Simulation summary

We ran DFT-r2SCAN on Hg8SeTe7 (space group Pmm2) (+2.4% biaxial strain parallel to (001)) and found that its strain energy is 3.960 meV per atom and its mean biaxial stress (tension positive) is 0.788 GPa.
We ran PET-OMat-S (machine-learned potential) on Pd4AuCuSn2 (space group Pmmm) (-1.5% biaxial strain parallel to (001)) and found that its strain energy is 3.608 meV per atom and its mean biaxial stress (tension positive) is -2.401 GPa.
We ran PET-OMat-S+D3(BJ) (machine-learned potential) on In5Al3P4Sb4 (space group R3m) (+1.6% biaxial strain parallel to (0001)) and found that its strain energy is 4.567 meV per atom and its mean biaxial stress (tension positive) is 1.621 GPa.
When Sc2Mn4SiGeC2 (space group Amm2) (applied [100]–[001] shear of +6.75%) is calculated with CHGNet 0.3.0 (machine-learned potential) (remark: doubtful: it relaxed to a cell whose proportions differ from the given one's by over 8%), the strain energy is 6.718 meV per atom and the τ is 2.664 GPa.